{"compound": "interface of LaAlO3 with AgTaO3, coherently strained to (001)-oriented LSAT", "method": "a dielectric-dependent hybrid with spin–orbit coupling", "hole barrier from the first layer into the second [eV]": -0.758, "theoretical first layer's gap [eV]": 5.45, "theoretical second layer's gap [eV]": 3.07}
{"compound": "ZrSSe/HfSe2 van der Waals heterostructure", "method": "r2SCAN+rVV10 with HSE06 band edges", "electron barrier from the lower sheet into the upper [eV]": -0.189}
{"compound": "hexagonal Sr(0001) on top of D88 Ti5Si3(0001)", "method": "r2SCAN+rVV10", "work of separation [J/m²]": 1.99, "shortest distance across [Å]": 3.24, "contact potential [eV]": -1.62}
{"compound": "YTi2Rh2", "space_group": "I4/mmm", "method": "PBEsol", "shear modulus [GPa]": 45, "Young's modulus [GPa]": 123}
{"compound": "ZrS3 on antimonene", "method": "HSE06 with r2SCAN's spin-orbit shift", "theoretical lower sheet's gap [eV]": 1.47, "theoretical upper sheet's gap [eV]": 2.01}
{"compound": "TiC(110)–Os(0001) interface", "method": "r2SCAN+rVV10", "spacing [Å]": 1.48}
{"compound": "orthorhombic IrGe(001) on top of cubic CaO(100)", "method": "r2SCAN+rVV10", "remark": "this method failed a lab check: work of separation", "work of separation [J/m²]": 1.14}
{"compound": "hexagonal BeO(10-10) on top of tetragonal BaO2(001)", "method": "r2SCAN+rVV10", "work of separation [J/m²]": 0.531, "shortest distance across [Å]": 1.65, "interface dipole [eV]": 1.02}
{"compound": "cubic VN(100) on top of tetragonal BaNb7O9(001)", "method": "r2SCAN+rVV10", "work of separation [J/m²]": 2.26, "shortest distance across [Å]": 2.16, "contact potential [eV]": 0.676}
{"compound": "cubic LiCl(100)/tetragonal Si3Ge(110) [diamond structure (100)]", "method": "r2SCAN+rVV10 with HSE06 band edges", "valence offset (film less substrate) [eV]": -3.65, "conduction offset (film less substrate) [eV]": 3.42}
{"compound": "interface of Al0.0625Ga0.9375As0.5625Sb0.4375 with AlAs, coherently strained to (001)-oriented In0.375Al0.625As", "method": "HSE06 with spin–orbit coupling", "electron barrier from the first layer into the second [eV]": 0.0443, "hole barrier from the first layer into the second [eV]": 0.849, "theoretical first layer's gap [eV]": 0.845, "theoretical second layer's gap [eV]": 1.74}
{"compound": "I4/mcm Zr2Si(001) on Fm-3m KBr(100)", "method": "r2SCAN+rVV10", "shortest distance across [Å]": 3.02, "interface dipole [eV]": 2.97}